Relaxed structures from a DFT study of interstitial H near the interface of amorphous Al2O3 on amorphous SiO2

They can include metastable forms and reference structures, such as a clean host or a free molecule. Learned potentials proposed many of the starting structures, and made any amorphous part.

A periodic cell (Al52HO148Si35, charge -1), relaxed in HSE06:
236
Lattice="11 0 0 0 11 0 0 0 24.3453" pbc="T T T"
Al 5.348 0.98 0.143
Al 2.504 2.886 0.128
Al 2.37 8.44 0.069
O 2.848 6.334 0.194
Si 7.149 7.428 0.275
O 1.041 1.938 0.367
Si 8.888 5.148 0.423
O 4.18 8.698 0.363
O 4.082 2.152 0.513
Al 5.98 4.832 0.592
O 2.39 10.299 0.613
Al 0.878 0.202 0.788
Al 10.509 2.795 0.852
O 7.628 4.352 1.127
O 9.441 1.518 1.191
O 6.078 6.551 1.178
Al 9.868 7.75 1.288
O 8.114 8.308 1.28
O 9.553 6.022 1.646
Al 3.83 9.987 1.647
O 5.136 0.162 1.735
O 2.624 3.693 1.724
O 1.872 8.014 1.721
Al 2.376 6.323 1.927
O 5.42 4.116 2.073
Al 4.151 2.962 2.194
O 10.909 3.535 2.394
O 0.619 10.84 2.527
Al 8.488 1.276 2.578
O 10.547 8.494 2.663
O 7.487 10.838 2.795
O 1.185 5.519 2.919
Al 5.436 6.773 2.917
O 5.81 8.457 2.947
Al 7.417 9.095 2.866
Al 7.112 4.108 3.003
Al 10.316 5.134 3.002
Al 1.266 9.168 2.971
O 7.057 2.27 3.076
O 3.696 6.426 3.139
Al 1.521 3.678 3.158
O 3.071 9.848 3.217
Al 5.906 0.85 3.265
O 4.412 1.964 3.608
O 8.745 4.382 3.664
Al 0.293 0.891 3.912
O 1.635 2.005 3.873
O 6.354 5.607 3.92
O 9.581 1.392 3.964
O 8.395 8.391 4.11
O 2.847 4.032 4.317
O 10.151 6.253 4.324
Al 10.22 7.981 4.408
O 0.982 8.583 4.632
Al 3.036 5.718 4.723
Al 3.842 10.263 4.741
O 5.529 10.817 4.684
Al 3.154 2.336 4.966
Al 9.093 5.183 5.335
Al 9.416 2.382 5.43
O 10.877 3.321 5.439
O 0.197 10.957 5.447
O 2.977 0.565 5.577
O 3.56 8.801 5.691
O 4.394 5.697 5.794
Al 6.195 5.944 5.766
Al 7.879 8.212 5.821
O 1.899 6.447 5.89
O 8.332 3.634 6.02
O 7.964 6.383 5.977
Al 1.896 8.253 6.133
O 7.968 10.047 6.098
Al 6.496 0.03 6.223
O 6.09 7.726 6.216
O 9.8 8.324 6.221
Al 9.677 10.448 6.453
Al 1.559 0.242 6.559
O 6.521 1.672 6.577
O 3.479 2.99 6.659
O 10.214 5.46 6.719
O 9.452 1.25 6.757
Al 10.997 3.966 7.047
O 6.083 4.585 7.007
Al 4.722 8.531 6.969
Al 7.088 3.158 7.142
Al 4.326 4.539 7.252
O 5.62 10.005 7.28
O 1.649 9.696 7.35
O 1.223 1.546 7.68
O 1.548 4.326 7.713
Al 1.889 6.088 7.718
Al 9.754 6.863 7.653
H 2.339 7.711 7.705
Al 2.486 2.871 8.248
O 10.078 10.505 8.194
Al 10.482 1.341 8.331
O 3.579 5.829 8.323
O 10.103 3.136 8.376
O 0.34 6.819 8.508
O 8.729 8.115 8.541
O 4.055 8.841 8.622
O 8.62 5.689 8.744
O 7.327 3.272 8.951
O 4.246 3.573 8.967
Al 2.396 9.348 8.959
Al 5.702 9.651 9.034
Al 8.915 9.711 9.235
Al 8.935 4.053 9.334
Al 7.712 7.007 9.44
O 7.313 10.407 9.359
O 5.055 0.171 9.743
O 6.217 7.938 9.674
Al 5.803 3.63 9.842
O 1.926 2.725 9.947
O 2.401 10.827 9.975
Al 3.706 5.342 10.109
O 10.813 1.043 10.171
Al 0.67 6.822 10.236
O 1.798 5.442 10.262
O 1.868 8.183 10.293
O 5.606 5.277 10.399
Al 6.656 0.658 10.551
Al 1.567 1.223 10.789
O 9.517 9.868 10.839
O 9.695 4.165 10.894
O 8.284 1.226 10.956
O 5.921 2.417 11.147
O 4 6.861 11.118
Al 3.978 10.803 11.082
Si 9.643 0.412 11.202
O 7.778 6.728 11.166
Al 5.842 6.961 11.235
O 10.333 7.229 11.217
Al 1.565 3.939 11.306
Si 2.909 7.965 11.596
O 3.352 4.109 11.723
O 3.663 9.304 11.877
O 5.804 10.889 11.956
O 3.079 0.96 12.072
O 0.945 2.342 12.188
Si 9.06 7.055 12.161
O 7.562 3.991 12.335
Si 9.147 4.283 12.406
Si 6.422 2.947 12.649
O 10.19 0.605 12.712
O 0.916 4.899 12.65
O 2.007 7.344 12.772
O 6.008 7.735 12.812
O 9.266 5.739 13.074
O 8.58 8.23 13.163
Si 10.786 1.995 13.299
Si 3.7 3.995 13.318
O 9.731 3.178 13.398
O 5.299 3.825 13.413
Si 6.079 0.215 13.51
O 6.843 1.659 13.54
Si 1.654 5.961 13.572
Si 3.234 1.077 13.699
Si 7.081 8.389 13.803
O 3.097 2.655 14.03
O 3.074 5.285 14.078
O 6.88 9.988 14.142
O 4.641 0.47 14.201
O 2.126 0.182 14.453
O 0.153 1.734 14.845
O 0.703 6.409 14.784
O 7.041 7.701 15.271
Si 1.062 0.635 15.58
Si 0 6.528 16.206
O 0.245 10.389 16.155
O 10.363 8 16.439
O 9.817 5.446 16.461
O 1.835 1.328 16.796
Si 6.868 7.827 16.857
O 1.143 6.292 17.311
O 5.405 7.269 17.266
Si 10.698 9.348 17.255
O 7.091 9.404 17.306
O 8.159 1.181 17.592
O 7.805 6.724 17.582
O 1.691 3.749 17.693
Si 8.855 5.524 17.769
O 3.209 8.301 17.926
O 8.212 4.014 17.952
O 9.446 9.972 18.041
Si 1.869 2.217 18.114
Si 7.965 10.581 18.06
Si 1.855 5.24 18.278
O 3.417 5.672 18.297
Si 4.219 7.091 18.31
O 0.729 9.005 18.437
Si 8.024 2.516 18.575
O 3.301 2.01 18.84
O 9.749 6.062 19.017
Si 2.219 8.992 18.988
O 0.757 1.685 19.189
O 6.54 2.289 19.216
O 2.661 10.505 19.222
O 7.285 10.764 19.53
O 1.11 5.238 19.726
O 9.068 2.42 19.833
Si 3.339 0.784 19.898
O 4.715 7.247 19.86
Si 6.347 0.951 20.133
O 4.842 0.418 20.207
Si 10.669 5.729 20.309
O 2.35 8.13 20.353
Si 0.806 1.38 20.795
O 9.716 4.682 21.08
Si 3.666 7.514 21.076
O 2.39 1.202 21.167
Si 9.591 3.11 21.217
O 10.966 0.109 21.292
O 10.989 6.801 21.44
O 6.653 1.319 21.64
O 0.099 2.611 21.553
O 3.353 6.187 21.921
O 4.333 8.601 22.06
O 9.944 8.962 22.127
O 8.592 2.782 22.433
Si 0.026 7.867 22.643
Si 10.119 10.499 22.55
O 8.675 0.185 22.738
Si 7.722 1.475 22.822
O 1.537 8.359 22.928
O 2.503 4.046 23.234
Si 3.412 5.362 23.309
Si 5.055 9.143 23.367
O 5.11 10.715 23.364
O 6.481 8.388 23.548
O 4.949 4.929 23.604
O 8.023 6.251 23.89
O 10.858 10.516 23.963
O 10.514 7.402 24.1
O 6.878 1.697 24.17
O 9.982 4.156 24.225

A periodic cell (Al104HO296Si70, charge +1), relaxed in HSE06:
471
Lattice="11 11 0 -11 11 0 0 0 24.3453" pbc="T T T"
Al 2.374 8.428 0.048
Al 2.351 19.435 0.047
Al -5.653 12.021 0.126
Al 5.373 12.008 0.114
Al 2.491 13.889 0.129
Al 2.482 2.912 0.154
O 2.879 6.335 0.231
O 2.868 17.34 0.207
Si -3.887 7.425 0.286
Si 7.104 7.407 0.264
O 1.02 1.975 0.401
O -6.851 8.74 0.375
O 4.174 8.728 0.351
O 1.024 12.946 0.369
Si -2.128 16.143 0.426
Si -2.109 5.173 0.478
O 4.068 13.14 0.494
O -6.942 13.167 0.523
O -8.687 10.315 0.612
O 2.36 10.306 0.604
Al -5.02 15.816 0.603
Al 5.992 15.824 0.605
Al -10.196 11.241 0.775
Al 0.849 11.213 0.775
Al -0.494 2.833 0.908
Al -0.504 13.795 0.857
O -3.361 4.368 1.192
O 6.046 6.539 1.196
O -4.951 6.552 1.205
Al -1.147 7.756 1.241
O -1.559 12.517 1.224
O -3.374 15.349 1.167
Al -1.17 18.759 1.22
O -1.517 1.519 1.251
O -2.905 8.313 1.273
O 8.073 8.3 1.257
Al 3.825 10.039 1.595
Al -7.22 10.068 1.593
O -1.454 17.032 1.642
O -1.465 6.052 1.724
O 1.855 8.006 1.694
O -5.879 11.207 1.738
O 5.151 11.197 1.726
O 1.839 19.004 1.693
O 2.609 3.683 1.791
O 2.627 14.667 1.758
Al 2.371 17.33 1.926
Al 2.375 6.335 1.956
O -5.584 15.103 2.095
O 5.421 15.083 2.074
Al -6.85 13.947 2.196
Al 4.161 13.921 2.166
O -0.095 14.54 2.406
O -0.108 3.573 2.468
O 0.598 10.848 2.524
O -10.398 10.886 2.538
O -0.47 8.496 2.622
Al -2.516 12.261 2.596
Al 8.506 12.275 2.615
O -0.503 19.533 2.59
Al -3.573 9.085 2.845
Al 7.407 9.09 2.84
O -3.525 10.828 2.807
O 7.507 10.836 2.815
Al -5.585 6.768 2.936
Al 5.424 6.773 2.933
Al 1.267 9.191 2.882
O 1.194 16.527 2.948
Al 1.235 20.2 2.867
Al -3.895 4.109 3.025
O 1.175 5.564 2.986
O -5.158 8.432 3.027
O 5.807 8.45 2.967
Al -3.887 15.105 3.011
Al -0.69 16.139 2.989
Al -0.713 5.16 3.092
O -3.944 13.264 3.113
O 7.077 13.271 3.11
Al 1.509 3.726 3.212
O 3.675 6.449 3.21
O -7.95 9.891 3.176
O 3.064 9.869 3.167
Al 1.513 14.666 3.172
O 3.667 17.445 3.178
Al -5.099 11.855 3.268
Al 5.918 11.859 3.262
O -6.64 12.974 3.643
O 4.398 12.971 3.626
O -2.256 15.382 3.694
O -2.283 4.409 3.758
O -4.697 5.572 3.936
Al 0.295 11.87 3.931
O 1.635 12.982 3.885
O -4.656 16.599 3.946
Al 0.282 0.875 3.952
O -1.408 1.424 4.025
O 1.536 2.08 4.042
O -1.433 12.331 4.001
O -2.58 8.37 4.098
O -2.615 19.367 4.088
Al -0.778 7.974 4.335
O -0.832 17.247 4.332
Al -0.814 18.976 4.32
O 2.785 4.088 4.427
O 2.739 15.048 4.423
O -0.793 6.238 4.504
O 1.004 8.535 4.521
O 0.953 19.552 4.501
O 5.53 10.782 4.641
Al -7.16 10.299 4.685
Al 3.849 10.266 4.676
O -5.472 10.831 4.693
Al 2.982 16.741 4.74
Al 3.029 5.765 4.806
Al 3.132 13.321 4.976
Al -7.885 13.36 5.014
Al -1.877 16.164 5.346
Al -1.664 2.432 5.462
Al -1.882 5.133 5.458
O -10.757 10.87 5.46
O 0.219 10.89 5.464
Al -1.605 13.325 5.454
O -0.136 14.244 5.454
O -0.376 3.638 5.579
O -7.481 8.825 5.623
O 3.573 8.777 5.613
O 2.973 11.513 5.587
O -8.021 11.551 5.607
Al -3.247 8.157 5.733
Al -4.846 5.884 5.758
Al 7.896 8.191 5.798
O 4.347 16.659 5.801
Al -4.786 16.926 5.768
O 4.391 5.739 5.869
O -3.082 6.368 5.964
Al 1.9 8.323 5.979
O -2.998 17.364 6.019
Al 1.836 19.34 5.961
O -2.752 3.646 6.148
O -4.987 7.688 6.134
O -3.055 9.954 6.123
O 7.979 10.02 6.097
O -2.629 14.617 6.072
O 1.957 17.595 6.083
O 1.964 6.576 6.176
O 6.121 7.714 6.173
O -1.069 8.412 6.179
Al -4.508 10.995 6.232
Al 6.493 10.984 6.164
O -1.168 19.32 6.183
Al -1.334 10.399 6.445
Al 9.69 10.42 6.427
O 6.522 12.639 6.415
Al -9.413 11.152 6.588
Al 1.577 11.151 6.578
O -4.433 12.629 6.623
O 9.531 12.233 6.72
O 3.476 13.934 6.684
O -7.558 14.01 6.706
O -0.71 16.448 6.732
O -1.548 12.177 6.782
Al -6.322 8.515 6.896
Al 4.74 8.503 6.89
Al -0.051 14.886 7.048
O -4.916 15.553 6.994
O 6.014 15.573 7.088
O -1.036 5.549 7.162
O 5.589 9.987 7.233
Al -3.898 14.139 7.161
Al 6.962 14.088 7.155
Al -0.229 3.988 7.285
Al 4.338 4.533 7.293
O 1.703 9.522 7.347
O -5.407 9.958 7.265
Al 4.241 15.548 7.251
O -9.327 9.52 7.359
Al -0.906 7.256 7.52
Al -1.212 17.889 7.607
O 1.245 1.461 7.697
O 1.229 12.429 7.716
O 1.516 15.23 7.69
O 1.408 4.258 7.755
Al 1.783 16.95 7.779
Al 1.871 5.938 7.926
O -0.939 10.376 8.197
O 10.102 10.464 8.18
Al -0.486 1.259 8.325
Al 2.447 2.836 8.26
H -2.191 5.209 8.261
Al 2.466 13.798 8.255
O 3.476 16.911 8.301
O 3.558 5.827 8.377
Al -0.525 12.258 8.356
O -0.903 14.067 8.391
O 0.439 17.955 8.45
O -1.036 2.982 8.523
O 0.594 7.123 8.459
O -7.025 8.744 8.534
O 4.007 8.742 8.524
O -2.252 19.125 8.52
O -2.18 7.877 8.61
O -2.293 16.698 8.754
Al -8.581 9.399 9.021
Al 2.448 9.397 9.011
Al -5.306 9.551 9.001
Al 5.705 9.645 8.981
O 7.083 13.913 8.95
O -3.659 14.3 8.956
O -6.76 14.57 8.985
O 4.116 14.646 8.962
O -2.703 5.168 9.101
Al 8.871 9.733 9.193
O 7.302 10.504 9.21
Al -2.088 9.57 9.268
Al -2.04 15.04 9.342
Al -3.343 6.803 9.424
O -3.682 10.266 9.361
Al -3.248 18.005 9.429
O -4.8 7.839 9.566
O 6.248 7.964 9.645
O 5.032 11.192 9.632
O -5.923 11.07 9.724
Al -2.248 3.371 9.816
Al -5.187 14.629 9.843
Al 5.678 14.647 9.784
O 1.853 2.75 9.948
O -8.546 10.88 9.964
O 2.445 10.868 9.962
O 1.898 13.715 9.951
O 1.706 5.499 10.136
Al 3.657 16.378 10.089
O -0.089 0.956 10.176
Al 3.694 5.306 10.185
O -0.166 11.97 10.172
O 1.737 16.448 10.209
Al 0.666 17.872 10.227
Al 0.703 6.956 10.274
O 1.917 8.268 10.349
Al 6.66 11.831 10.299
O 5.582 16.301 10.334
O 1.864 19.224 10.301
O -5.41 16.271 10.413
Al -4.33 11.58 10.528
O 8.433 12.525 10.564
O -1.46 9.799 10.849
O 9.307 9.995 10.839
Al 1.58 12.221 10.817
Al -9.383 12.253 10.846
O -2.704 12.149 10.903
O -1.273 15.124 10.896
O -0.931 4.009 10.959
O 4.005 6.87 11.132
Al -6.973 10.824 11.113
Al 4.069 10.871 11.066
Si 9.636 11.516 11.124
O -5.069 13.384 11.106
O 5.863 13.462 11.101
O 3.978 17.888 11.1
O -0.707 18.269 11.148
Al 1.318 3.987 11.233
O -3.267 6.765 11.161
Al -5.183 6.983 11.216
Al 5.86 6.973 11.227
O -0.714 7.221 11.166
Si -1.343 11.352 11.2
O -3.23 17.703 11.151
Al 1.565 14.934 11.306
Si 2.979 8.022 11.635
O 3.386 15.166 11.65
Si 2.898 18.99 11.615
O 3.205 4.165 11.666
O 3.784 9.349 11.832
O 5.967 11.005 11.793
O -3.191 3.86 11.887
O -7.349 9.328 11.881
O -5.215 10.91 11.963
O 3.131 12.001 12.041
Si -1.985 7.098 12.138
O -7.913 11.991 12.065
Si -1.941 18.035 12.144
O 0.898 2.325 12.246
O 0.965 13.325 12.204
O -3.434 14.977 12.307
Si -1.65 4.307 12.398
Si -1.845 15.248 12.402
Si 6.534 14.044 12.498
O 0.839 5.021 12.598
Si -4.601 13.952 12.609
O -0.803 11.58 12.703
O 9.946 11.748 12.677
O 0.97 15.893 12.656
O 2.021 7.415 12.77
O -5.017 7.785 12.774
O 6.033 7.8 12.768
O 1.969 18.36 12.751
O -1.798 5.76 13.028
O -1.697 16.716 13.034
O -2.449 8.257 13.15
O -2.39 19.207 13.147
Si 3.633 4.019 13.248
O 5.49 15.05 13.219
Si 3.851 15.105 13.225
Si -0.204 12.965 13.308
O -5.764 14.851 13.278
Si -0.279 2.004 13.354
Si 6.222 11.302 13.366
O 6.962 12.774 13.401
O -1.265 14.145 13.395
O -1.247 3.269 13.533
Si -4.94 11.246 13.524
O -4.181 12.689 13.53
Si 1.628 6.025 13.559
Si 1.697 16.965 13.576
Si -7.789 12.112 13.706
Si 3.362 12.154 13.663
Si -3.952 8.416 13.799
Si 7.112 8.446 13.766
O 3.032 5.31 14.024
O 7.004 10.072 14.003
O -7.94 13.692 14
O 3.34 13.745 13.953
O 3.182 16.363 13.994
O -4.138 10.015 14.136
O 4.785 11.519 14.061
O -6.381 11.507 14.2
O -8.901 11.204 14.422
O 2.273 11.294 14.466
O 0.673 6.465 14.756
O 0.196 12.7 14.836
O 0.757 17.38 14.796
O 0.059 1.627 14.867
O -4 7.709 15.247
O 7.003 7.804 15.241
Si -9.944 11.6 15.599
Si 1.152 11.643 15.584
O 0.381 10.344 16.102
Si -0.005 6.551 16.202
Si 0.023 17.506 16.211
O 0.311 21.326 16.187
O -1.181 5.458 16.427
O -0.642 8.02 16.436
O -1.164 16.423 16.434
O -0.625 18.974 16.431
Si -4.131 7.84 16.847
Si 6.867 7.865 16.841
O 1.863 12.345 16.821
O -9.166 12.356 16.763
Si -0.26 9.373 17.226
O 1.161 6.297 17.272
O -5.592 7.299 17.272
O 5.417 7.292 17.266
O -3.87 9.414 17.274
O 7.091 9.434 17.309
O 1.165 17.28 17.312
Si -0.297 20.307 17.279
O -3.194 6.722 17.539
O -2.866 12.214 17.549
O -3.173 17.745 17.502
O 8.181 12.188 17.589
O 1.709 3.76 17.679
Si -2.145 5.523 17.738
O 1.71 14.747 17.715
Si -2.15 16.526 17.726
O -2.781 4.015 17.921
O -7.798 8.298 17.937
O 3.22 8.323 17.934
O -2.823 15.033 17.914
O 9.451 9.965 18.03
O -1.51 10.061 17.954
Si -3.013 10.612 18.017
Si 1.877 2.228 18.099
Si 7.978 10.595 18.069
Si 1.882 13.22 18.152
Si 1.869 5.254 18.257
O 3.429 5.691 18.278
Si -6.772 7.103 18.32
Si 4.23 7.11 18.309
Si 1.877 16.24 18.292
O 3.438 16.677 18.311
O 0.733 9.016 18.435
Si -2.996 13.538 18.547
O 0.706 19.948 18.476
Si 8.029 13.526 18.564
O -7.69 12.996 18.812
O 3.31 13.013 18.883
O -1.248 6.066 18.979
Si -8.793 8.978 19.002
Si 2.221 8.999 18.999
O -1.258 17.052 18.98
O 0.762 1.694 19.17
O -8.376 10.502 19.212
O 0.764 12.674 19.213
O -4.468 13.293 19.21
O 6.537 13.298 19.188
O 2.66 10.506 19.266
O -3.685 10.775 19.495
O 7.302 10.79 19.541
O 1.118 5.262 19.7
O 1.116 16.249 19.728
O -1.936 2.441 19.831
O -1.934 13.447 19.792
O -6.27 7.264 19.869
O 4.718 7.251 19.865
Si -7.659 11.771 19.872
Si 3.345 11.785 19.939
Si -4.653 11.938 20.102
Si 6.35 11.976 20.128
O -6.154 11.383 20.156
O 4.853 11.421 20.233
Si -0.329 5.746 20.273
Si -0.338 16.739 20.276
O 2.338 8.112 20.351
O 2.355 19.126 20.37
Si 0.818 1.396 20.779
Si 0.803 12.367 20.82
O -1.27 4.706 21.064
Si -7.324 7.517 21.079
Si 3.661 7.516 21.071
O -8.597 12.207 21.145
O -1.269 15.693 21.069
Si -1.39 3.134 21.203
O 2.389 12.206 21.204
Si -1.423 14.123 21.186
O -0.032 0.136 21.297
O -0.015 11.081 21.329
O -0.025 6.839 21.388
O -0.037 17.841 21.382
O 0.121 2.638 21.529
O -4.37 12.282 21.624
O 6.649 12.397 21.63
O 0.062 13.588 21.563
O 3.375 17.193 21.936
O 3.367 6.204 21.95
O -6.692 8.618 22.076
O 4.292 8.634 22.052
O -1.084 19.988 22.107
O -1.107 8.958 22.164
O -2.368 2.813 22.443
O -2.455 13.82 22.386
Si 10.093 10.522 22.53
Si -0.011 7.853 22.628
Si -0.901 10.496 22.568
Si -0.011 18.878 22.602
O -2.321 11.228 22.748
O 8.65 11.212 22.716
Si -3.297 12.503 22.788
Si 7.728 12.524 22.802
O 1.493 8.348 22.942
O 1.495 19.36 22.928
O 2.477 4.075 23.271
Si 3.42 5.367 23.327
Si 5.049 9.154 23.344
O 2.494 15.064 23.256
Si 3.426 16.363 23.317
Si -5.965 9.162 23.373
O -5.912 10.733 23.386
O 5.145 10.722 23.363
O 6.449 8.352 23.521
O -4.55 8.39 23.566
O -6.054 15.901 23.62
O 4.957 15.918 23.622
O -3.009 6.237 23.934
O -3.028 17.216 23.9
O -0.192 10.485 24.003
O -0.547 18.369 24.04
O -0.2 21.526 23.964
O -0.527 7.319 24.069
O -4.133 12.745 24.147
O 6.894 12.748 24.164
O -1.04 15.146 24.233
O -1.012 4.187 24.285
